W-site Al at the symmetric tilt grain boundary with (112) boundary plane and [1-10] tilt axis in C11b WSi2, one solute atom per 0.82 nm² / RPBE (remark: not checked against measurements) / segregation energy from a substitutional site in bulk WSi2 (negative if bound) (most stable site) -1.47 eV